HSE06 + Boltzmann transport with a constant mean free path gives B2 ScIr (Pm-3m) (r2SCAN structure) (remark: not checked against measurements) an orbital MR (B ⊥ I, Bλ = 100 T nm, three-axis average) of 4.7 %, an orbital MR (B ⊥ I, Bλ = 1000 T nm, three-axis average) of 120 %, a relative resistivity change from orbital motion in a longitudinal magnetic field, averaged over three axes at Bℓ = 100 T nm of 0.39 % and a relative resistivity change from orbital motion in a longitudinal magnetic field, averaged over three axes at Bℓ = 1000 T nm of 2.9 %.

r2SCAN + Boltzmann transport with a constant mean free path gives Ag2ScAl (Fm-3m, No. 225) (r2SCAN-optimized geometry) (remark: not checked against measurements) an orbital MR (B ⊥ I, Bλ = 100 T nm, three-axis average) of 0.85 %, an orbital MR (B ⊥ I, Bλ = 1000 T nm, three-axis average) of 44 %, a relative resistivity change from orbital motion in a longitudinal magnetic field, averaged over three axes at Bℓ = 100 T nm of 0.34 % and a relative resistivity change from orbital motion in a longitudinal magnetic field, averaged over three axes at Bℓ = 1000 T nm of 6.0 %.

r2SCAN + Boltzmann transport with a constant mean free path gives hexagonal Laves phase LaOs2 (r2SCAN-optimized geometry) (remark: not checked against measurements) an orbital MR (B ⊥ I, Bλ = 100 T nm, three-axis average) of 2.5 %, an orbital MR (B ⊥ I, Bλ = 1000 T nm, three-axis average) of 55 %, a relative resistivity change from orbital motion in a longitudinal magnetic field, averaged over three axes at Bℓ = 100 T nm of 0.86 % and a relative resistivity change from orbital motion in a longitudinal magnetic field, averaged over three axes at Bℓ = 1000 T nm of 12 %.

HSE06 + Boltzmann transport with a constant mean free path predicts that Li2Sr3 (P4_2/mnm, No. 136) (r2SCAN-optimized geometry) (remark: not checked against measurements; the structure isn't fully relaxed) has an orbital MR (B ⊥ I, Bλ = 100 T nm, three-axis average) of 9.8 %, an orbital MR (B ⊥ I, Bλ = 1000 T nm, three-axis average) of 150 %, a relative resistivity change from orbital motion in a longitudinal magnetic field, averaged over three axes at Bℓ = 100 T nm of 6.0 % and a relative resistivity change from orbital motion in a longitudinal magnetic field, averaged over three axes at Bℓ = 1000 T nm of 52 %.

LAK + Boltzmann transport with a constant mean free path predicts that Ni2Si (Pnma) (r2SCAN structure, axes b < a < c) (remark: not checked against measurements) has an orbital MR (B ⊥ I, Bλ = 100 T nm, three-axis average) of 0.92 %, an orbital MR (B ⊥ I, Bλ = 1000 T nm, three-axis average) of 22 %, a relative resistivity change from orbital motion in a longitudinal magnetic field, averaged over three axes at Bℓ = 100 T nm of 0.58 % and a relative resistivity change from orbital motion in a longitudinal magnetic field, averaged over three axes at Bℓ = 1000 T nm of 12 %.

r2SCAN + spin-orbit coupling + Boltzmann transport with a constant mean free path gives NaCl-type SnSb (r2SCAN-optimized geometry) (remark: not checked against measurements; without dispersion, so weakly bound layers or chains may lie too far apart) an orbital MR (B ⊥ I, Bλ = 100 T nm, three-axis average) of 0.88 %, an orbital MR (B ⊥ I, Bλ = 1000 T nm, three-axis average) of 17 %, a relative resistivity change from orbital motion in a longitudinal magnetic field, averaged over three axes at Bℓ = 100 T nm of 0.14 % and a relative resistivity change from orbital motion in a longitudinal magnetic field, averaged over three axes at Bℓ = 1000 T nm of 4.6 %.

r2SCAN + spin-orbit coupling + Boltzmann transport with a constant mean free path gives ScIr3B (Pm-3m, No. 221) (r2SCAN-optimized geometry) (remark: not checked against measurements) an orbital MR (B ⊥ I, Bλ = 100 T nm, three-axis average) of 0.40 %, an orbital MR (B ⊥ I, Bλ = 1000 T nm, three-axis average) of 21 %, a relative resistivity change from orbital motion in a longitudinal magnetic field, averaged over three axes at Bℓ = 100 T nm of 0.33 % and a relative resistivity change from orbital motion in a longitudinal magnetic field, averaged over three axes at Bℓ = 1000 T nm of 18 %.

HSE06 + Boltzmann transport with a constant mean free path predicts that C15 YNi2 (r2SCAN-optimized geometry) (remark: not checked against measurements) has an orbital MR (B ⊥ I, Bλ = 100 T nm, three-axis average) of 3.6 %, an orbital MR (B ⊥ I, Bλ = 1000 T nm, three-axis average) of 74 %, a relative resistivity change from orbital motion in a longitudinal magnetic field, averaged over three axes at Bℓ = 100 T nm of 1.4 % and a relative resistivity change from orbital motion in a longitudinal magnetic field, averaged over three axes at Bℓ = 1000 T nm of 17 %.

PBEsol + Boltzmann transport with a constant mean free path gives monoclinic CoSb2 (P2_1/c, No. 14) (r2SCAN-optimized geometry with lattice parameters b < a < c) (remark: not checked against measurements) an orbital MR (B ⊥ I, Bλ = 100 T nm, three-axis average) of 2.5 %, an orbital MR (B ⊥ I, Bλ = 1000 T nm, three-axis average) of 130 %, a relative resistivity change from orbital motion in a longitudinal magnetic field, averaged over three axes at Bℓ = 100 T nm of 0.79 % and a relative resistivity change from orbital motion in a longitudinal magnetic field, averaged over three axes at Bℓ = 1000 T nm of 19 %.

r2SCAN + Boltzmann transport with a constant mean free path gives CsRh2As2 (I4/mmm, No. 139) (r2SCAN-optimized geometry) (remark: not checked against measurements) an orbital MR (B ⊥ I, Bλ = 100 T nm, three-axis average) of 1.3 %, an orbital MR (B ⊥ I, Bλ = 1000 T nm, three-axis average) of 38 %, a relative resistivity change from orbital motion in a longitudinal magnetic field, averaged over three axes at Bℓ = 100 T nm of 0.24 % and a relative resistivity change from orbital motion in a longitudinal magnetic field, averaged over three axes at Bℓ = 1000 T nm of 11 %.

HSE06 + Boltzmann transport with a constant mean free path gives Re3As7 (Im-3m) (r2SCAN structure) (remark: not checked against measurements) an orbital MR (B ⊥ I, Bλ = 100 T nm, three-axis average) of 11 %, an orbital MR (B ⊥ I, Bλ = 1000 T nm, three-axis average) of 240 %, a relative resistivity change from orbital motion in a longitudinal magnetic field, averaged over three axes at Bℓ = 100 T nm of 5.3 % and a relative resistivity change from orbital motion in a longitudinal magnetic field, averaged over three axes at Bℓ = 1000 T nm of 43 %.

HSE06 + Boltzmann transport with a constant mean free path predicts that BaPtAs (P213) (r2SCAN structure) (remark: not checked against measurements; without dispersion, so weakly bound layers or chains may lie too far apart) has an orbital MR (B ⊥ I, Bλ = 100 T nm, three-axis average) of 3.4 %, an orbital MR (B ⊥ I, Bλ = 1000 T nm, three-axis average) of 180 %, a relative resistivity change from orbital motion in a longitudinal magnetic field, averaged over three axes at Bℓ = 100 T nm of 0.73 % and a relative resistivity change from orbital motion in a longitudinal magnetic field, averaged over three axes at Bℓ = 1000 T nm of 9.0 %.

LAK + Boltzmann transport with a constant mean free path predicts that Sc5Pd4Si6 (Immm) (r2SCAN structure, axes a < b < c) (remark: not checked against measurements) has an orbital MR (B ⊥ I, Bλ = 100 T nm, three-axis average) of 3.8 %, an orbital MR (B ⊥ I, Bλ = 1000 T nm, three-axis average) of 85 %, a relative resistivity change from orbital motion in a longitudinal magnetic field, averaged over three axes at Bℓ = 100 T nm of 1.9 % and a relative resistivity change from orbital motion in a longitudinal magnetic field, averaged over three axes at Bℓ = 1000 T nm of 33 %.

PBEsol + Boltzmann transport with a constant mean free path predicts that YMgCu4 (F-43m, No. 216) (r2SCAN-optimized geometry) (remark: not checked against measurements) has an orbital MR (B ⊥ I, Bλ = 100 T nm, three-axis average) of 0.94 %, an orbital MR (B ⊥ I, Bλ = 1000 T nm, three-axis average) of 29 %, a relative resistivity change from orbital motion in a longitudinal magnetic field, averaged over three axes at Bℓ = 100 T nm of 0.38 % and a relative resistivity change from orbital motion in a longitudinal magnetic field, averaged over three axes at Bℓ = 1000 T nm of 9.0 %.

PBEsol + Boltzmann transport with a constant mean free path gives Hf3Ni2Si3 (Cmcm) (r2SCAN structure, axes a < b < c) (remark: not checked against measurements) an orbital MR (B ⊥ I, Bλ = 100 T nm, three-axis average) of 1.3 %, an orbital MR (B ⊥ I, Bλ = 1000 T nm, three-axis average) of 23 %, a relative resistivity change from orbital motion in a longitudinal magnetic field, averaged over three axes at Bℓ = 100 T nm of 0.53 % and a relative resistivity change from orbital motion in a longitudinal magnetic field, averaged over three axes at Bℓ = 1000 T nm of 9.8 %.

PBEsol + Boltzmann transport with a constant mean free path predicts that Li2AgSn2 (I41/amd) (r2SCAN structure) (remark: not checked against measurements) has an orbital MR (B ⊥ I, Bλ = 100 T nm, three-axis average) of 2.0 %, an orbital MR (B ⊥ I, Bλ = 1000 T nm, three-axis average) of 49 %, a relative resistivity change from orbital motion in a longitudinal magnetic field, averaged over three axes at Bℓ = 100 T nm of 0.81 % and a relative resistivity change from orbital motion in a longitudinal magnetic field, averaged over three axes at Bℓ = 1000 T nm of 13 %.

r2SCAN + Boltzmann transport with a constant mean free path gives CuS2 (Pnnm) (r2SCAN structure, axes c < a < b) (remark: not checked against measurements) an orbital MR (B ⊥ I, Bλ = 100 T nm, three-axis average) of 0.33 %, an orbital MR (B ⊥ I, Bλ = 1000 T nm, three-axis average) of 12 %, a relative resistivity change from orbital motion in a longitudinal magnetic field, averaged over three axes at Bℓ = 100 T nm of 0.19 % and a relative resistivity change from orbital motion in a longitudinal magnetic field, averaged over three axes at Bℓ = 1000 T nm of 6.6 %.

PBEsol + Boltzmann transport with a constant mean free path gives Ni2TiIn (Fm-3m) (r2SCAN structure) (remark: not checked against measurements; the lattice has imaginary phonons at 295 K in one or more functionals) an orbital MR (B ⊥ I, Bλ = 100 T nm, three-axis average) of 1.4 %, an orbital MR (B ⊥ I, Bλ = 1000 T nm, three-axis average) of 39 %, a relative resistivity change from orbital motion in a longitudinal magnetic field, averaged over three axes at Bℓ = 100 T nm of 0.91 % and a relative resistivity change from orbital motion in a longitudinal magnetic field, averaged over three axes at Bℓ = 1000 T nm of 14 %.

r2SCAN + Boltzmann transport with a constant mean free path predicts that BaSi (Cmcm, No. 63) (after r2SCAN structural relaxation, unit cell with c < a < b) (remark: not checked against measurements) has an orbital MR (B ⊥ I, Bλ = 100 T nm, three-axis average) of 2.3 %, an orbital MR (B ⊥ I, Bλ = 1000 T nm, three-axis average) of 110 %, a relative resistivity change from orbital motion in a longitudinal magnetic field, averaged over three axes at Bℓ = 100 T nm of 0.31 % and a relative resistivity change from orbital motion in a longitudinal magnetic field, averaged over three axes at Bℓ = 1000 T nm of 4.2 %.

LAK + Boltzmann transport with a constant mean free path predicts that B2 LuMg (Pm-3m, No. 221) (r2SCAN-optimized geometry) (remark: not checked against measurements) has an orbital MR (B ⊥ I, Bλ = 100 T nm, three-axis average) of 1.1 %, an orbital MR (B ⊥ I, Bλ = 1000 T nm, three-axis average) of 25 %, a relative resistivity change from orbital motion in a longitudinal magnetic field, averaged over three axes at Bℓ = 100 T nm of 0.53 % and a relative resistivity change from orbital motion in a longitudinal magnetic field, averaged over three axes at Bℓ = 1000 T nm of 5.6 %.

LAK + Boltzmann transport with a constant mean free path predicts that Hf2Be17 (R-3m) (r2SCAN structure) (remark: not checked against measurements) has an orbital MR (B ⊥ I, Bλ = 100 T nm, three-axis average) of 3.1 %, an orbital MR (B ⊥ I, Bλ = 1000 T nm, three-axis average) of 63 %, a relative resistivity change from orbital motion in a longitudinal magnetic field, averaged over three axes at Bℓ = 100 T nm of 1.7 % and a relative resistivity change from orbital motion in a longitudinal magnetic field, averaged over three axes at Bℓ = 1000 T nm of 29 %.

HSE06 + Boltzmann transport with a constant mean free path gives YRh3C (Pm-3m, No. 221) (r2SCAN-optimized geometry) (remark: not checked against measurements) an orbital MR (B ⊥ I, Bλ = 100 T nm, three-axis average) of 0.83 %, an orbital MR (B ⊥ I, Bλ = 1000 T nm, three-axis average) of 52 %, a relative resistivity change from orbital motion in a longitudinal magnetic field, averaged over three axes at Bℓ = 100 T nm of 0.074 % and a relative resistivity change from orbital motion in a longitudinal magnetic field, averaged over three axes at Bℓ = 1000 T nm of 0.98 %.

r2SCAN + spin-orbit coupling + Boltzmann transport with a constant mean free path gives HfCuSiAs (P4/nmm) (r2SCAN structure) (remark: not checked against measurements) an orbital MR (B ⊥ I, Bλ = 100 T nm, three-axis average) of 2.9 %, an orbital MR (B ⊥ I, Bλ = 1000 T nm, three-axis average) of 100 %, a relative resistivity change from orbital motion in a longitudinal magnetic field, averaged over three axes at Bℓ = 100 T nm of 1.5 % and a relative resistivity change from orbital motion in a longitudinal magnetic field, averaged over three axes at Bℓ = 1000 T nm of 46 %.

r2SCAN + spin-orbit coupling + Boltzmann transport with a constant mean free path gives Hf3Cu4Si4 (Immm) (r2SCAN structure, axes a < b < c) (remark: not checked against measurements) an orbital MR (B ⊥ I, Bλ = 100 T nm, three-axis average) of 1.3 %, an orbital MR (B ⊥ I, Bλ = 1000 T nm, three-axis average) of 45 %, a relative resistivity change from orbital motion in a longitudinal magnetic field, averaged over three axes at Bℓ = 100 T nm of 0.66 % and a relative resistivity change from orbital motion in a longitudinal magnetic field, averaged over three axes at Bℓ = 1000 T nm of 17 %.